Simulation summary

With r2SCAN meta-GGA, we obtain for Zr2Fe3Al (space group P63/mmc, No. 194) a mean E_vac for a set of vacancies of 2.82 eV.
Calculations on Cd8Si8Sb15S (space group C2) with r2SCAN meta-GGA yield a mean atomic volume of 29.9 Å3/atom.
Calculations on La24BiIn7O48 (space group Cm, No. 8) with HSEsol yield a total magnetic moment per atom of 0.00 μB/atom.
Calculations on a Mn5Al8(100) slab (space group I-43m, No. 217) with r2SCAN meta-GGA yield a vacuum work function of 4.13 eV.
With r2SCAN meta-GGA, we obtain for beta-zirconium monosilicide (space group Cmcm, No. 63) a mean E_vac for a set of vacancies of 2.39 eV.
Calculations on neutral V_O in rhombohedral perovskite BiAlO3 with r2SCAN meta-GGA yield a change in net magnetic moment per vacancy of 0.00 Bohr magnetons.
With HSE06 hybrid DFT, we obtain for pyrochlore lanthanum zirconate a HSE06 conduction-band complexity factor of 0.9, a HSE06 electron effective mass along the lightest direction of 1.01 m_e, a HSE06 electron effective mass along the heaviest direction of 1.01 m_e, a minimum vertical separation between the two lowest conduction bands near the CBM (HSE06) of 0.67 eV, an assured electron Fermi-surface complexity factor Nv*K* at the HSE06 level of 0.9 and an assured electron density-of-states effective mass (HSE06) of 0.91 m_e.
Calculations on Cd3BeTe4 (space group P-43m, No. 215) with r²SCAN+rVV10 (remark: no self-trapped carrier was found) yield a self-trapping energy for holes of 0.00 eV.
With r2SCAN meta-GGA, we obtain for SrMg9Cu3 (space group C2/m, No. 12) a modulus of rigidity of 23 GPa and an elastic modulus of 59 GPa.
Calculations on the (010) facet of BaZnF4 (barium zinc fluoride) (space group Cmc21, No. 36) with HSE06, as a correction to r²SCAN+rVV10 yield an E_vac − E_VBM (HSE06) of 9.03 eV and an E_vac − EC (HSE06) of 1.87 eV.
Calculations on a NdAu2Al2(112) slab (space group P4/nmm, No. 129) with r2SCAN meta-GGA yield a surface energy of 1.23 J m⁻².
Calculations on a neutral Ag vacancy in AgGaTe2 (space group P-4m2) (Ag-rich) with r²SCAN+rVV10 yield an E_form of 0.01 eV.
Calculations on BiScO3 (bismuth scandate) (space group C2/c, No. 15) with HSE06 hybrid DFT yield a calculated bandgap of 4.00 eV.
With HSE06 hybrid DFT, we obtain for ordered Sr0.9375Ca0.0625SnO3 (space group I-42m, No. 121) a total magnetic moment per atom of 0.00 μB/atom.
Calculations on a WTc2Si(111) slab (space group Fm-3m, No. 225) with r2SCAN meta-GGA yield a surface energy of 2.97 J m⁻².
Calculations on MnCo3 (space group Pmmn) with r2SCAN meta-GGA yield a calculated bandgap of 0.00 eV.
Calculations on a Ca5Rh14B10(110) slab (space group Fmmm, No. 69) with r2SCAN meta-GGA yield a vacuum work function of 4.31 eV.
With r²SCAN+U, we obtain for MgCoGe2O6 (space group C2/c, No. 15) a total magnetic moment per atom of 0.00 μB/atom.
With r2SCAN meta-GGA, we obtain for a Ta2Cu(101) slab (space group I4/mcm, No. 140) a vacuum work function of 4.32 eV.
With r2SCAN meta-GGA, we obtain for Ta5Mn3 (space group P4/mmm) a mean atomic volume of 15.1 Å3/atom.
With r²SCAN+rVV10, we obtain for Cd3Pt(H2PO3)8·4H2O (space group P1) a ΔEf of -1.39 eV per atom.
Calculations on SrNd63 (space group Fm-3m) with r2SCAN meta-GGA yield a theoretical density of 6.67 g/cm³, an energy relative to competing phases of 20 meV per atom and a density of states at the Fermi level of 1.33 per eV per atom.
With r2SCAN meta-GGA, we obtain for a NbNi4(121) slab (space group I4/m, No. 87) (slab: large) a sulfur adsorption energy calculated with the r²SCAN functional of -2.70 eV.
Calculations on HfTeSe4 (space group P2/m, No. 10) with r²SCAN+rVV10 yield a total magnetic moment per atom of 0.00 μB/atom.
With r2SCAN meta-GGA, we obtain for a Zr5CuIn3(10-10) slab (space group P-62m, No. 189) a vacuum work function of 4.43 eV.
With r²SCAN+rVV10, we obtain for a PtSnSe(111) slab (space group P213, No. 198) a surface energy of 1.24 J m⁻².
Calculations on Y2Ir2Ga (space group Immm, No. 71) with r2SCAN meta-GGA yield a modulus of rigidity of 43 GPa and an elastic modulus of 116 GPa.
With r2SCAN meta-GGA, we obtain for V72CuGe23N24 (space group Fmm2, No. 42) a mean atomic volume of 11.8 Å3/atom.
Calculations on LuCuAl (space group Imma, No. 74) with r2SCAN meta-GGA yield a lowest E_f (antisite pair) of 0.03 eV.
With r²SCAN+rVV10, against HSE06's band edges, we obtain for Bi_Te in ordered Mg0.25Cd0.75Te (space group P-43m, No. 215) an acceptor energy level EA measured from the top of the valence band of 0.89 eV, a distance of the deepest charge transition level from the closer band edge of 0.89 eV, a photon energy ħω_max at the maximum of the defect emission band of 0.80 eV and a classical carrier capture barrier ΔEb of 0.54 eV.
With r²SCAN+U, we obtain for Cu_i in LTO La2NiO4 a volume change on inserting one Cu atom of 20.5 Å3 and a change in total magnetization of the cell upon insertion of one Cu atom of 1 Bohr magnetons.
With HSE06 hybrid DFT, we obtain for Al31SbN32 (space group P-43m) a calculated Eg^SOC of 0.78 eV.